Relaxed structures from a DFT study of these cases:
- C on O's site with added F near the interface of amorphous HfO2 on amorphous InGaZnO4
- C on O's site near the interface of amorphous HfO2 on amorphous InGaZnO4

They can include metastable forms and reference structures, such as a clean host or a free molecule. Learned potentials proposed many of the starting structures, and made any amorphous part.

A periodic cell (CGa20Hf40In20O159Zn20, charge -2), relaxed in r2SCAN:
260
Lattice="11 0 0 0 11 0 0 0 26.3517" pbc="T T T"
O 7.985 1.013 0.074
O 6.173 8.354 0.115
In 1.842 9.272 0.272
O 5.3 0.05 0.444
O 4.506 5.677 0.448
Ga 0.976 4.352 0.696
O 3.563 8.227 0.684
O 10.435 5.557 0.818
In 9.616 2.171 0.91
Zn 5.344 1.992 1.002
O 0.314 7.924 1.133
O 7.719 9.778 1.549
Zn 7.085 7.482 1.622
O 7.287 5.42 1.718
In 4.968 9.564 1.829
O 0.828 10.288 1.847
In 1.952 1.063 1.857
O 1.946 5.417 1.939
In 9.788 9.547 1.89
O 0.866 2.884 1.975
Zn 7.388 0.603 2.099
O 3.743 2.165 2.138
Ga 9.113 5.516 2.215
In 3.779 6.589 2.242
O 6.738 2.424 2.339
O 8.896 7.458 2.307
Ga 0.789 6.797 2.521
O 9.327 3.667 2.635
O 9.361 0.867 2.677
O 3.3 10.506 2.72
O 5.49 7.764 2.796
Zn 3.029 3.77 2.854
Zn 6.325 4.191 2.978
O 2.094 7.886 3.146
O 4.597 4.852 3.431
O 5.933 10.881 3.397
Ga 1.75 9.698 3.544
O 10.562 5.936 3.623
Zn 4.311 0.968 3.688
In 0.184 3.836 3.803
Zn 8.3 2.468 3.915
O 1.297 0.726 4.046
O 10.417 9.306 3.958
O 2.075 4.063 4.524
In 9.216 7.607 4.54
In 10.304 0.387 4.648
O 7.745 6.025 4.553
O 3.805 6.873 4.836
In 5.907 7.266 4.805
Ga 6.931 10.44 4.857
O 6.86 3.33 4.991
O 7.41 8.717 4.964
O 10.208 2.702 5.217
O 8.277 0.713 5.275
O 3.858 1.849 5.332
O 2.388 9.662 5.294
In 3.738 4.859 5.483
Ga 7.332 4.85 5.916
Ga 3.07 8.112 5.95
In 2.127 0.754 6.072
Zn 5.556 2.167 6.064
O 6.026 0.133 6.297
O 5.706 5.649 6.323
O 9.857 7.553 6.531
O 0.115 10.789 6.532
O 4.822 8.495 6.665
Zn 0.325 8.828 6.832
Ga 10.72 3.147 6.974
O 1.807 7.517 7.09
Ga 7.902 1.004 7.162
O 0.078 4.901 7.389
O 8.351 4.899 7.433
Ga 4.926 10.178 7.438
O 1.164 2.103 7.489
O 3.331 4.742 7.481
O 6.592 2.265 7.698
Ga 9.714 6.154 7.687
O 3.202 10.768 7.671
O 9.33 2.214 7.849
Zn 5.524 7.008 7.759
Zn 1.752 5.78 7.972
O 8.63 10.65 8.15
In 10.617 0.493 8.582
O 7.174 7.321 8.684
O 0.537 9.36 8.772
In 7.833 3.475 8.99
O 5.846 10.485 8.962
Ga 4.386 4.609 9.059
Ga 2.299 10.064 9.146
Zn 2.152 2.316 9.241
O 4.487 6.477 9.316
In 7.542 9.245 9.255
Zn 5.412 1.482 9.43
O 3.978 2.873 9.357
O 10.093 6.741 9.438
O 1.493 0.531 9.803
O 6.151 4.553 9.946
O 3.509 8.963 9.942
O 2.062 5.93 9.951
Ga 10.763 8.385 10.127
O 7.086 2.003 10.394
O 0.983 3.23 10.506
O 10.111 1.051 10.573
O 8.981 4.054 10.602
In 6.242 6.681 10.578
O 9.149 9.163 10.636
O 4.237 0.624 10.709
Ga 3.01 7.336 10.661
Ga 9.469 5.776 10.939
O 6.282 8.816 11.036
Ga 4.773 9.932 11.053
Ga 1.635 4.733 11.278
O 1.219 8.275 11.277
In 8.29 0.671 11.404
Zn 0.738 0.374 11.688
Zn 6.455 3.376 11.725
O 8.039 6.628 11.682
In 10.377 2.994 11.86
O 10.965 5.353 11.911
O 3.261 4.124 11.989
O 4.373 6.894 11.96
In 3.607 1.86 12.288
In 8.52 8.637 12.668
O 4.196 9.74 12.814
O 10.546 9.918 12.774
O 5.68 1.938 12.857
Ga 4.279 5.308 12.921
O 7.475 10.592 12.929
O 9.13 1.795 13.017
O 6.044 4.714 13.101
Ga 0.694 8.4 13.108
C 1.85 1.04 13.158
O 1.812 6.652 13.387
Zn 5.391 8.417 13.357
O 10.152 7.422 13.479
O 0.532 3.684 13.662
Zn 7.488 5.999 13.727
Zn 9.727 0.149 13.936
O 9.029 4.832 13.905
O 7.082 7.865 13.972
Zn 2.78 10.483 13.982
Hf 10.979 5.633 14.104
Hf 6.638 1.02 14.415
O 1.629 8.831 14.708
Hf 0.978 2.119 14.799
O 4.035 5.301 14.753
Hf 2.804 7.042 15.139
O 4.571 7.998 15.146
O 7.263 2.826 15.217
O 8.335 0.17 15.362
O 4.91 1.984 15.422
Hf 5.493 3.971 15.458
O 0.184 0.263 15.566
O 5.777 10.586 15.615
O 1.47 5.65 15.712
O 10.049 2.578 15.752
Hf 8.732 4.192 15.838
O 6.938 5.383 15.886
O 10.043 5.774 16.01
O 2.888 10.752 15.988
O 2.25 2.782 16.087
Hf 5.826 8.699 16.505
Hf 9.553 0.881 16.68
Hf 1.213 9.698 16.723
Hf 4.463 0.651 16.855
O 7.594 7.966 16.942
O 2.329 7.818 17.079
O 10.711 8.126 17.145
O 5.242 4.095 17.403
Hf 0.505 6.252 17.362
O 0.14 4.089 17.674
O 5.13 7.256 17.831
Hf 1.967 3.304 17.938
O 8.348 4.428 17.871
O 10.462 10.481 17.896
Hf 6.785 5.94 18.03
O 4.869 9.818 17.999
O 6.011 1.296 18.165
Hf 9.031 8.629 18.217
O 9.239 1.833 18.417
O 3.544 1.962 18.364
O 2.199 10.187 18.392
O 2.264 5.246 18.597
O 8.037 10.355 18.681
Hf 3.546 8.393 18.899
O 1.043 1.875 18.999
Hf 5.338 3.066 19.18
Hf 9.875 3.657 19.17
O 8.131 7.033 19.199
O 10.633 6.031 19.283
Hf 9.83 0.349 19.743
O 5.921 5.128 19.662
O 1.698 7.77 19.74
Hf 2.629 0.66 19.817
Hf 6.56 0.326 19.917
O 9.979 8.796 20.072
O 6.982 2.419 20.265
Hf 1.448 5.776 20.368
O 4.712 1.188 20.467
O 8.714 4.666 20.451
O 3.268 9.813 20.547
O 4.359 7.476 20.566
O 0.629 0 20.728
O 0.551 4.008 20.683
O 9.797 2.178 20.809
O 4.194 3.721 20.753
Hf 9.306 6.554 20.861
O 8.303 0.148 21.07
Hf 0.777 8.984 21.117
O 6.154 9.834 21.429
O 2.392 1.878 21.484
Hf 4.771 5.623 21.488
Hf 7.742 3.512 21.808
O 0.205 6.926 21.782
Hf 0.505 2.289 21.861
O 8.033 7.717 21.895
O 2.642 5.862 21.976
O 6.593 5.135 22.241
Hf 4.329 9.118 22.203
Hf 4.255 2.263 22.333
Hf 8.044 9.664 22.449
O 2.197 8.604 22.582
O 10.176 9.436 22.657
O 4.147 0.121 22.838
O 8.992 5.417 22.809
O 6.298 2.393 22.902
O 5.203 7.303 23.043
O 4.255 4.223 23.19
O 8.847 2.805 23.365
Hf 1.664 6.879 23.445
O 0.658 0.806 23.469
O 0.532 3.404 23.522
Hf 7.319 6.629 23.537
O 8.614 0.016 24.066
O 7.325 8.684 24.132
O 3.383 2.053 24.309
Hf 9.778 4.397 24.412
Hf 10.511 10.395 24.426
O 4.074 9.177 24.509
O 6.223 0.264 24.561
Hf 7.397 1.961 24.622
O 0.201 5.992 24.59
O 3.077 6.274 24.705
Hf 4.222 0.155 24.856
O 5.99 5.764 24.885
O 0.728 8.605 24.915
Hf 1.303 2.029 24.991
Hf 4.107 4.306 25.153
O 8.622 6.305 25.182
Hf 4.701 7.367 25.337
O 5.679 3.03 25.73
O 8.329 3.582 25.69
Hf 7.369 9.988 25.797
O 10.856 3.298 25.921
Hf 10.263 7.254 25.861
O 9.397 9.209 25.94
O 10.902 0.786 25.963
O 2.359 3.673 25.99
O 2.472 0.327 26.087
Zn 6.889 4.765 26.308

A periodic cell (CGa20Hf40In20O159Zn20, charge +2), relaxed in r2SCAN:
260
Lattice="11 0 0 0 11 0 0 0 26.3517" pbc="T T T"
O 7.898 1.037 0.054
O 6.053 8.39 0.088
In 1.721 9.313 0.243
O 5.21 0.089 0.439
O 4.39 5.681 0.431
Ga 0.828 4.367 0.697
O 3.43 8.253 0.672
O 10.288 5.559 0.783
In 9.538 2.143 0.921
Zn 5.244 2.024 1.012
O 0.204 7.922 1.165
O 7.61 9.771 1.532
Zn 6.973 7.511 1.588
O 7.15 5.43 1.742
In 4.856 9.588 1.797
In 1.862 1.059 1.868
O 1.799 5.428 1.941
In 9.685 9.545 1.898
O 0.753 10.271 1.859
O 0.741 2.867 1.963
Zn 7.285 0.597 2.078
O 3.639 2.184 2.147
Ga 8.994 5.512 2.17
In 3.652 6.581 2.175
O 6.641 2.413 2.358
O 8.745 7.439 2.363
O 9.291 0.807 2.624
O 9.206 3.665 2.628
Ga 0.685 6.825 2.578
O 3.221 10.516 2.724
Zn 2.883 3.798 2.799
O 5.335 7.772 2.757
Zn 6.192 4.181 2.977
O 2.053 7.822 3.253
O 4.465 4.857 3.425
O 5.815 10.893 3.387
O 10.425 5.936 3.631
Ga 1.72 9.672 3.556
Zn 4.223 1.013 3.682
In 0.057 3.841 3.777
Zn 8.174 2.468 3.897
O 10.342 9.255 3.947
O 1.247 0.655 4.061
O 1.944 4.043 4.494
In 10.222 0.351 4.571
In 9.114 7.586 4.578
In 5.823 7.338 4.717
O 7.485 6.066 4.811
Ga 6.823 10.449 4.824
O 7.331 8.743 4.936
O 6.745 3.316 4.996
O 3.883 6.733 5.108
O 8.176 0.717 5.183
O 10.135 2.623 5.157
O 2.451 9.622 5.309
O 3.768 1.905 5.361
In 3.647 4.657 5.471
Ga 3.068 8.074 6.026
In 2.096 0.649 6.055
Zn 5.495 2.14 6.072
Ga 7.18 4.75 6.065
O 5.952 0.109 6.324
O 0.089 10.663 6.416
O 9.845 7.524 6.55
O 4.804 8.522 6.729
O 5.52 5.128 6.848
Zn 0.347 8.773 6.826
Ga 10.579 3.097 6.9
Ga 7.812 0.953 7.058
O 1.779 7.505 7.147
O 0.047 4.815 7.323
O 8.396 4.769 7.418
O 1.012 1.96 7.496
O 3.078 4.458 7.474
Ga 4.872 10.186 7.516
O 9.245 2.091 7.736
O 6.558 2.195 7.715
Ga 9.685 6.089 7.667
Zn 5.617 7.038 7.651
O 3.181 10.894 7.798
Zn 1.668 5.754 7.896
O 8.569 10.483 7.856
In 10.49 0.325 8.325
Zn 2.348 2.893 8.497
Ga 4.743 4.556 8.612
O 7.286 7.242 8.572
O 0.785 9.614 8.866
In 7.896 3.339 9.045
In 7.71 9.157 9.137
O 5.886 10.35 9.052
O 4.16 2.862 9.21
O 4.558 6.389 9.162
Zn 5.487 1.368 9.337
O 10.272 6.736 9.377
Ga 2.529 10.315 9.496
O 6.307 4.524 9.766
O 2.087 5.83 9.826
O 3.638 8.876 9.933
O 9.566 3.936 10.134
Ga 10.989 8.4 10.059
O 9.994 0.897 10.218
O 3.943 0.373 10.443
O 7.071 1.834 10.427
O 1.613 3.033 10.388
In 6.388 6.522 10.441
Ga 3.213 7.162 10.386
O 9.345 9.13 10.561
Zn 10.81 2.499 10.759
Ga 9.75 5.604 10.809
Ga 4.991 9.81 10.908
O 1.424 0.076 10.968
O 6.593 8.699 10.982
Ga 1.637 4.722 11.174
O 1.347 7.997 11.222
In 3.669 2.365 11.402
In 8.434 0.696 11.498
O 8.234 6.308 11.564
O 4.526 6.838 11.8
Zn 6.104 2.802 12.056
O 0.125 5.33 12.056
C 1.792 0.137 12.164
In 8.425 8.401 12.341
O 2.942 4.32 12.386
O 2.027 1.294 12.731
O 4.81 9.817 12.774
Ga 4.326 5.371 12.87
O 1.96 10.119 12.915
Ga 1.142 8.336 13.046
O 7.545 1.975 13.078
In 9.756 2.799 13.191
O 5.954 4.49 13.17
O 8.23 10.456 13.165
O 10.337 8.434 13.39
Zn 7.59 5.65 13.546
Zn 5.605 8.287 13.54
O 1.887 6.721 13.677
O 7.248 7.525 13.785
O 9.318 4.712 13.937
Hf 0.419 5.359 14.209
O 0.761 3.421 14.251
Zn 3.628 9.987 14.289
Zn 9.894 9.994 14.368
O 4.259 5.738 14.71
Hf 7.356 0.863 14.751
Hf 1.906 1.789 14.844
O 1.852 8.805 14.975
O 0.361 0.032 15.248
O 5.908 2.275 15.332
O 4.608 8.455 15.344
Hf 5.389 4.224 15.447
O 8.875 2.432 15.467
Hf 2.968 7.15 15.462
O 3.155 0.319 15.559
O 7.144 5.128 15.616
O 8.736 10.816 15.743
O 3.358 2.928 15.751
O 10.268 6.011 15.803
O 5.911 10.787 15.755
O 1.753 5.501 15.968
Hf 8.988 4.448 16.109
O 0.898 2.028 16.515
Hf 10.05 1.145 16.606
Hf 4.657 1.289 16.623
Hf 1.082 9.621 16.764
O 7.481 7.772 16.94
Hf 5.951 9.067 16.983
O 10.659 8.181 17.168
O 2.261 7.807 17.288
O 10.83 4.183 17.435
O 5.319 4.359 17.419
Hf 0.523 6.326 17.453
Hf 1.898 3.416 17.638
O 10.411 10.588 17.848
O 8.252 4.657 17.93
O 5.022 7.487 17.921
O 5.976 1.536 18.106
Hf 6.685 6.072 18.147
O 3.483 2.19 18.232
Hf 8.905 8.639 18.218
O 2.188 10.388 18.193
O 9.344 1.915 18.323
O 7.46 10.037 18.352
O 4.854 10.082 18.431
O 2.026 5.211 18.639
Hf 3.437 8.553 19.04
O 1.082 2.358 19.103
Hf 5.256 3.25 19.252
Hf 9.926 3.727 19.278
O 10.524 6.054 19.262
O 8.056 7.13 19.299
Hf 9.771 0.4 19.716
Hf 2.558 0.871 19.737
O 5.783 5.32 19.745
Hf 6.261 0.24 19.754
O 1.561 7.848 19.755
O 9.904 9.104 19.948
O 6.826 2.536 20.277
O 4.55 1.295 20.384
O 8.611 4.67 20.445
Hf 1.334 5.852 20.451
O 0.571 0.179 20.613
O 4.195 7.618 20.645
O 2.974 9.964 20.586
O 8.091 0.082 20.757
O 9.728 2.179 20.788
O 4.098 3.837 20.795
O 0.312 4.18 20.871
Hf 9.207 6.53 20.956
Hf 0.71 9.146 21.125
O 5.973 9.903 21.43
O 2.303 1.972 21.488
Hf 4.642 5.737 21.599
Hf 7.588 3.582 21.829
O 0.079 7.046 21.761
Hf 0.417 2.326 21.9
O 7.972 7.791 21.897
O 2.52 5.963 22.026
O 6.485 5.227 22.271
Hf 4.155 9.228 22.267
Hf 4.143 2.352 22.361
Hf 7.897 9.752 22.374
O 2.059 8.703 22.609
O 10.082 9.58 22.55
O 4.04 0.222 22.844
O 8.883 5.481 22.816
O 6.176 2.462 22.922
O 5.063 7.386 23.08
O 4.136 4.307 23.213
O 8.748 2.851 23.333
O 0.572 0.842 23.449
Hf 1.517 6.98 23.506
O 0.437 3.431 23.563
Hf 7.219 6.717 23.575
O 8.503 0.089 23.983
O 7.218 8.773 24.081
O 3.285 2.134 24.326
Hf 9.67 4.416 24.422
Hf 10.378 10.442 24.392
O 3.952 9.258 24.505
O 6.123 0.315 24.555
Hf 7.302 2.006 24.617
O 0.065 6.03 24.582
O 2.927 6.342 24.731
Hf 4.128 0.237 24.875
O 5.882 5.838 24.89
O 0.604 8.623 24.896
Hf 1.197 2.053 25.008
Hf 3.972 4.329 25.182
O 8.495 6.381 25.193
Hf 4.571 7.414 25.319
O 5.554 3.07 25.747
O 8.19 3.643 25.653
Hf 7.257 10.025 25.779
O 10.805 0.775 25.935
O 10.716 3.294 25.926
Hf 10.146 7.288 25.873
O 9.287 9.247 25.907
O 2.223 3.705 26.009
O 2.376 0.373 26.095
Zn 6.747 4.798 26.311

A periodic cell (CGa20Hf40In20O159Zn20, charge +2), relaxed in r2SCAN:
260
Lattice="11 0 0 0 11 0 0 0 26.3517" pbc="T T T"
O 7.903 1.042 0.05
O 6.049 8.402 0.095
In 1.716 9.325 0.246
O 5.208 0.099 0.439
O 4.382 5.691 0.43
Ga 0.827 4.374 0.701
O 3.422 8.26 0.677
O 10.29 5.567 0.779
In 9.537 2.148 0.921
Zn 5.235 2.034 1.011
O 0.2 7.932 1.17
O 7.618 9.78 1.53
Zn 6.959 7.507 1.591
O 7.144 5.433 1.736
In 4.854 9.594 1.794
In 1.863 1.065 1.87
In 9.684 9.546 1.904
O 0.75 10.279 1.869
O 0.745 2.873 1.968
O 1.791 5.437 1.954
Zn 7.278 0.605 2.069
O 3.638 2.191 2.161
Ga 8.989 5.515 2.159
In 3.646 6.581 2.178
O 6.644 2.425 2.341
O 8.735 7.44 2.357
O 9.278 0.834 2.646
O 9.205 3.674 2.623
Ga 0.677 6.837 2.588
O 3.225 10.527 2.727
Zn 2.875 3.804 2.812
O 5.319 7.777 2.766
Zn 6.186 4.184 2.975
O 2.043 7.833 3.272
O 4.46 4.855 3.433
O 5.818 10.904 3.376
O 10.415 5.942 3.633
Ga 1.736 9.685 3.566
Zn 4.228 1.022 3.695
In 0.047 3.847 3.777
Zn 8.174 2.455 3.882
O 10.309 9.255 3.958
O 1.246 0.64 4.077
O 1.932 4.035 4.509
In 10.22 0.344 4.586
In 9.079 7.579 4.568
In 5.783 7.337 4.732
O 7.447 6.061 4.794
Ga 6.81 10.446 4.821
O 7.304 8.735 4.942
O 6.745 3.288 4.988
O 3.846 6.697 5.124
O 8.18 0.688 5.209
O 10.139 2.62 5.161
O 2.482 9.626 5.32
O 3.759 1.907 5.384
In 3.64 4.617 5.496
Ga 7.164 4.737 6.039
Ga 3.044 8.051 6.029
In 2.099 0.639 6.071
Zn 5.497 2.125 6.101
O 5.899 0.104 6.292
O 0.099 10.641 6.439
O 9.822 7.498 6.539
O 4.79 8.486 6.72
Zn 0.292 8.739 6.827
Ga 10.607 3.102 6.895
O 5.51 5.08 6.853
Ga 7.828 0.932 7.073
O 1.782 7.53 7.209
O 0.062 4.823 7.337
O 8.398 4.773 7.378
O 1.027 1.951 7.484
O 3.071 4.423 7.518
Ga 4.855 10.161 7.498
O 9.281 2.084 7.744
O 6.592 2.173 7.717
Ga 9.688 6.078 7.675
Zn 5.599 7.001 7.657
Zn 1.688 5.749 7.937
O 8.571 10.488 7.927
O 3.143 10.822 7.887
In 10.489 0.344 8.332
Zn 2.364 2.832 8.529
Ga 4.739 4.475 8.623
O 7.257 7.228 8.599
O 0.633 9.514 8.885
In 7.923 3.371 8.989
O 5.872 10.319 8.986
O 4.198 2.716 9.176
O 4.538 6.342 9.151
In 7.637 9.153 9.176
Zn 5.668 1.29 9.438
O 10.209 6.743 9.405
Ga 2.353 9.998 9.365
O 6.298 4.476 9.767
O 2.064 5.847 9.88
O 3.666 8.884 9.975
O 9.604 3.973 10.054
Ga 10.872 8.366 10.156
O 10.263 0.799 10.307
O 7.315 1.889 10.408
O 1.616 3.046 10.398
In 6.375 6.475 10.448
Ga 3.257 7.129 10.404
O 9.248 9.145 10.635
Zn 10.78 2.56 10.736
O 2.134 0.261 10.794
Ga 9.713 5.598 10.832
O 4.913 0.55 11.133
O 6.528 8.649 11.052
Ga 4.979 9.751 11.113
Ga 1.625 4.715 11.216
O 1.335 8.053 11.229
In 3.678 2.344 11.396
In 8.571 0.643 11.488
O 8.196 6.281 11.597
O 4.54 6.666 11.776
C 1.689 0.203 12.004
Zn 6.206 2.818 11.952
O 0.083 5.311 12.063
In 8.339 8.381 12.425
O 0.884 10.361 12.453
O 2.792 4.287 12.557
O 2.13 1.162 12.788
O 4.266 9.307 12.799
Ga 4.309 5.207 12.855
Ga 1.066 8.405 13.049
O 7.549 1.952 13.081
In 9.715 2.806 13.179
O 5.957 4.418 13.228
O 8.226 10.45 13.172
O 10.255 8.328 13.463
Zn 7.557 5.629 13.582
Zn 5.406 8.002 13.559
O 1.788 6.746 13.665
O 7.138 7.485 13.826
O 9.278 4.709 13.952
Hf 0.38 5.352 14.203
O 0.678 3.387 14.288
Zn 9.904 10.002 14.331
Zn 3.705 9.984 14.447
O 4.266 5.771 14.673
Hf 7.35 0.886 14.76
Hf 1.876 1.794 14.84
O 1.885 8.928 14.804
O 0.336 0.052 15.247
O 5.9 2.286 15.367
Hf 2.913 7.154 15.369
O 8.853 2.439 15.479
Hf 5.365 4.232 15.469
O 4.589 8.409 15.454
O 3.108 0.316 15.624
O 3.344 2.93 15.748
O 7.122 5.137 15.672
O 5.867 10.778 15.707
O 8.726 10.824 15.742
O 10.251 6.009 15.814
O 1.743 5.513 15.94
Hf 8.976 4.447 16.127
O 0.903 2.009 16.538
Hf 10.035 1.151 16.603
Hf 4.649 1.287 16.647
Hf 1.091 9.665 16.734
O 7.49 7.781 16.938
Hf 5.952 9.068 16.985
O 10.672 8.207 17.135
O 2.249 7.853 17.193
O 10.835 4.184 17.434
O 5.288 4.377 17.439
Hf 0.526 6.348 17.438
Hf 1.893 3.418 17.639
O 10.414 10.595 17.844
O 8.257 4.647 17.955
O 5.062 7.519 17.998
O 5.985 1.554 18.107
O 3.482 2.195 18.239
Hf 6.693 6.084 18.153
Hf 8.916 8.658 18.199
O 2.165 10.392 18.201
O 9.345 1.92 18.329
O 4.837 10.129 18.397
O 7.465 10.051 18.355
O 2.032 5.231 18.617
Hf 3.442 8.572 19.029
O 1.085 2.372 19.116
O 10.533 6.068 19.249
Hf 5.257 3.265 19.259
Hf 9.926 3.735 19.276
O 8.073 7.142 19.29
Hf 9.777 0.408 19.717
Hf 2.56 0.881 19.74
O 1.57 7.855 19.717
Hf 6.269 0.259 19.754
O 5.799 5.327 19.759
O 9.911 9.11 19.939
O 6.83 2.544 20.28
O 4.555 1.308 20.387
Hf 1.342 5.86 20.435
O 8.623 4.683 20.456
O 0.577 0.186 20.613
O 2.982 9.972 20.577
O 4.187 7.636 20.65
O 8.097 0.092 20.758
O 9.735 2.188 20.789
O 4.095 3.851 20.796
O 0.32 4.195 20.868
Hf 9.214 6.547 20.949
Hf 0.716 9.151 21.106
O 5.975 9.915 21.424
O 2.307 1.978 21.491
Hf 4.644 5.752 21.6
O 0.09 7.061 21.743
Hf 7.589 3.596 21.83
Hf 0.421 2.342 21.899
O 7.972 7.801 21.894
O 2.521 5.973 22.018
O 6.485 5.235 22.281
Hf 4.158 9.235 22.264
Hf 4.145 2.362 22.363
Hf 7.898 9.76 22.37
O 10.086 9.589 22.543
O 2.06 8.714 22.598
O 4.043 0.231 22.843
O 8.888 5.499 22.82
O 6.177 2.47 22.924
O 5.064 7.396 23.079
O 4.136 4.317 23.214
O 8.751 2.863 23.329
O 0.572 0.856 23.449
Hf 1.519 6.991 23.497
O 0.439 3.443 23.565
Hf 7.223 6.726 23.576
O 8.505 0.098 23.978
O 7.219 8.782 24.081
O 3.284 2.143 24.328
Hf 9.672 4.426 24.42
Hf 10.381 10.45 24.385
O 3.95 9.266 24.506
O 6.124 0.322 24.556
Hf 7.307 2.012 24.613
O 0.066 6.044 24.575
O 2.926 6.353 24.725
Hf 4.129 0.244 24.875
O 5.883 5.853 24.894
O 0.608 8.635 24.895
Hf 1.197 2.062 25.009
Hf 3.97 4.337 25.182
O 8.497 6.392 25.197
Hf 4.569 7.423 25.32
O 8.191 3.649 25.649
O 5.551 3.08 25.747
Hf 7.261 10.031 25.778
O 10.807 0.78 25.936
O 10.717 3.3 25.929
Hf 10.148 7.298 25.87
O 9.289 9.255 25.901
O 2.223 3.714 26.013
O 2.377 0.382 26.099
Zn 6.745 4.798 26.307
